Calculated properties

PbEuI4 in C2/m, monoclinic
functional: r2SCAN+rVV10
mean atoms-in-molecules (AIM) charge on Pb: 1.00 e
mean atoms-in-molecules (AIM) charge on Eu: 1.46 e
mean atoms-in-molecules (AIM) charge on I: -0.62 e

Fr4PtO4 in I4/m, tetragonal
functional: r2SCAN+rVV10
maximum ρλ over the transport axes: 468 ×10⁻¹⁶ Ω m²
spin polarization of the current: -100 %

ScZr4Pd5 in P4/mmm, tetragonal
functional: DFT-r2SCAN
ħω_p: 5.09 eV
root mean square (RMS) electron velocity on the Fermi surface: 4.49 ×10⁵ m/s
ρ·λ: 9.18 ×10⁻¹⁶ Ω m²
ω_p,min: 4.22 eV
maximum plasma energy ħω_p: 5.48 eV
resistivity × MFP along the best axis: 7.93 ×10⁻¹⁶ Ω m²

ZrFe2Pd8 in C2/m, monoclinic
functional: DFT-r2SCAN
formation enthalpy: -0.37 eV/atom

Ta5Mo4 in I4/mmm, tetragonal
functional: DFT-r2SCAN
11 component of the elastic stiffness tensor in Voigt notation: 371 GPa
12 component of the elastic stiffness tensor in Voigt notation: 176 GPa
13 component of the elastic stiffness tensor in Voigt notation: 149 GPa
33 component of the elastic stiffness tensor in Voigt notation: 404 GPa
44 component of the elastic stiffness tensor in Voigt notation: 68.5 GPa
66 component of the elastic stiffness tensor in Voigt notation: 67.3 GPa

CoNi7Pt4 in P-1, triclinic
functional: DFT-r2SCAN
magnetization M: 0.76 μB per atom

Sr2OsO5 in Pnma, orthorhombic
functional: DFT-r2SCAN
CBM effective mass: 2.70 m0

MgNiIn in Pnma, orthorhombic
functional: DFT-r2SCAN
hyperbolic bandwidth: 0.00 eV
average imaginary part of the interband relative permittivity (800–2500 nm): 36